According to r2SCAN+U, orthorhombic MgFeO₂ (space group Amm2, #38) has a computed band gap of 1.33 eV. At the DFT (r2SCAN) level, orthorhombic TmCuO₂ (space group Pnnm, #58) shows a formation energy per atom of -2.53 eV atom⁻¹. According to DFT (r2SCAN), the (010) facet of monoclinic K₃AgHgSb₂ (space group Pc, #7) has a specific surface energy of 0.25 J/m2. According to DFT (r2SCAN), the (111) facet of triclinic PdHf₇O₁₆ (space group P1, #1) (remark: may be polar) has a specific surface energy of 1.42 J/m2. According to DFT (r2SCAN), trigonal Co₂ZnSb (space group P3̄m1, #164) has a formation energy per atom of 0.13 eV atom⁻¹. At the DFT (r2SCAN) level, monoclinic Mo₆Os₇Pt₂N₃ (space group Cm, #8) shows an incompressibility of 359 GPa. At the DFT (r2SCAN) level, the (11-20) surface of corundum-type V2O3 (space group R-3c) shows an E_vac − E_F of 4.30 eV. In experiments on V2O3 (R-3c), the work function is 4.9 eV (average for clean surface). At the a learned potential, on slabs that it relaxed and DFT didn't level, triclinic Mo₉O₂₃F₈ (space group P1, #1) shows an average surface energy of the equilibrium crystal shape from slabs relaxed with a machine-learned potential rather than DFT of 0.19 J/m2, an area fraction of the dominant facet family in the Wulff shape (MLIP-relaxed slabs, no DFT relaxation) of 75 %, a flatness of the equilibrium crystal shape from slabs relaxed with a machine-learning potential rather than DFT of 4.35, an equilibrium crystal shape (ECS) elongation from MLFF-relaxed slabs without DFT relaxation of 1.9 and an ECS sphericity from MLFF-relaxed slabs without DFT relaxation of 0.55. According to hybrid DFT (HSE06), tetragonal Zn₂InTaN₄ (space group I4̄2m, #121) has a computed direct gap E_g^dir of 3.56 eV and a computed band gap with SOC of 2.90 eV. At the r2SCAN+U level, the (001) facet of hashemite (barium chromate(VI)) (treated as non-magnetic) shows a specific surface energy of 0.37 J/m2. According to hybrid DFT (HSE06), monoclinic La₄Al₂O₉ (space group P2₁/c, #14) has a net spin moment of 0.00 μB/atom. According to DFT (r2SCAN), hexagonal MoOsB₂ (space group P6̄m2, #187) has a formation energy per atom of -0.18 eV atom⁻¹. At the DFT (r2SCAN) level, triclinic Zn₃₀SiTe₂₉ (space group P1, #1) (remark: the magnetic order is undecided) shows a net spin moment of 0.02 μB/atom. At the hybrid DFT (HSE06) level, hexagonal AgBe₄SbO₇ (space group P6₃mc, #186) shows a computed band gap of 4.26 eV. According to DD-RSH-CAM, cubic FeZr₄Ru₃Te₄ (space group P4̄3m, #215) has a computed E_g (DD-RSH-CAM) of 1.45 eV. According to r2SCAN+U+rVV10, triclinic GdTi₁₆Ge₁₅O₄₈ (space group P1, #1) has a ρ_calc of 4.29 g/cc and an E_compound − E_competing phases of 134 meV atom⁻¹.